When V2CuCs2O8 (P21) is calculated with r2SCAN+U (remark: the magnetic order is undecided), the net spin moment is 0.08 μB/atom.
When Hf2GeSeS4 (R3m) is calculated with r²SCAN, the net spin moment is 0.00 μB/atom.
When Li6Mo2Te3Se4 (P312) is calculated with r2SCAN+rVV10, the density is 4.90 g cm⁻³, the energy relative to competing phases is 72 meV atom⁻¹ and the cohesive energy per atom is 3.62 eV atom⁻¹.
When Sc16Ge11Te (P-4) is calculated with r²SCAN, the V/N is 20.4 Å³/atom.
When a (3-11) slab of Sn5Zn12Si7N24 (P1) is calculated with r²SCAN (remark: may be polar), the surface energy per unit area is 1.90 J/m².
We ran r2SCAN+rVV10 on CdBe4Te5 (P21) and found that its V/N is 24.4 Å³/atom.
We ran r²SCAN on AlVO4 (P-1) and found that its density is 3.33 g cm⁻³, its energy relative to competing phases is -34 meV atom⁻¹ and its cohesive energy per atom is 6.13 eV atom⁻¹.
When Au2MgCl4 (P2/m) is calculated with r2SCANh, the calculated E_g is 3.89 eV.
When EuSnB2O6 (R-3) is calculated with r²SCAN (remark: the magnetic order is undecided), the net spin moment is 0.70 μB/atom.
We ran HSE on Hf7AsO16 (P1) and found that its calculated fundamental gap including spin–orbit effects is 3.08 eV.
We ran r²SCAN on a (0001) slab of GaAsO3 (P6322) and found that its ionization potential is 6.24 eV.
When PtCu7 (Fm-3m) is calculated with r²SCAN, the formation energy from the elements is -0.09 eV atom⁻¹.